Within r2SCAN meta-GGA, the (11-20) SnGe surface in P6_3/mmc (4.1 Å film) is found to have a density of states within about 0.2 eV of the Fermi energy of 0.531 states/eV per atom.

Within DFT-LDA, the (10-10) Zr2CN surface in R-3m (3.8 Å film) is found to have a density of states within about 0.2 eV of the Fermi energy of 0.415 states/eV per atom.

Within DFT (PBE), the (110) TaRu2Al surface in P4/mmm (8.7 Å film) is found to have a density of states within about 0.2 eV of the Fermi energy of 0.574 states/eV per atom.

A sheet of HfPtSe2Te2 in Pm (1 layer) was studied in PBE+D3(BJ) (remark: doubtful), where its density of states within about 0.2 eV of the Fermi energy equals 0.227 states/eV per atom.

A (010) film of TiAl2 (about 12 Å thick, with Ir for the outermost Al) was studied in DFT-LDA, where its density of states within about 0.2 eV of the Fermi energy equals 0.796 states/eV per atom.

TaSnSe4 in P2/m was studied in optB88-vdW, where its density of states within about 0.2 eV of the Fermi energy equals 0.429 states/eV per atom.

Within DFT (PBE), the (100) AgIn surface in C2/m (12.0 Å film) (remark: doubtful) is found to have a density of states within about 0.2 eV of the Fermi energy of 0.348 states/eV per atom.

Within DFT (PBEsol), B2 ScAg is found to have a density of states within about 0.2 eV of the Fermi energy of 0.833 states/eV per atom and an avg. Fermi velocity v_F of 4.472 10⁵ m/s.

the (0001) Fe2Ni surface in P-3m1 (9.8 Å film) was studied in DFT (PBE), where its density of states within about 0.2 eV of the Fermi energy equals 1.173 states/eV per atom, its spin polarization near the Fermi level equals -76.61 % and its largest on-site spin moment equals 3.010 μ_B.

Within r2SCAN meta-GGA, the (110) facet of thorium digermanide (ThGe2) in I4_1/amd (5.7 Å film) is found to have a density of states within about 0.2 eV of the Fermi energy of 0.506 states/eV per atom.

Within vdW-DF-cx, CrMoCN in P3m1 (remark: doubtful) is found to have a density of states within about 0.2 eV of the Fermi energy of 0.490 states/eV per atom and an avg. Fermi velocity v_F of 4.126 10⁵ m/s.

Within DFT (PBE), the (001) facet of titanium ditelluride (TiTe2) in Fd-3m (8.1 Å film) (remark: doubtful) is found to have a density of states within about 0.2 eV of the Fermi energy of 0.280 states/eV per atom.

Within WC, YAlSi in Cmcm is found to have a density of states within about 0.2 eV of the Fermi energy of 0.280 states/eV per atom.

Within vdW-DF-C09, TaN in P63/mmc is found to have a density of states within about 0.2 eV of the Fermi energy of 0.256 states/eV per atom.

Within DFT-LDA, Ni2GeSi in Pmn2_1 is found to have a density of states within about 0.2 eV of the Fermi energy of 0.274 states/eV per atom.

Within WC, K2PbSiTe4 in C2/m is found to have a density of states within about 0.2 eV of the Fermi energy of 0.504 states/eV per atom.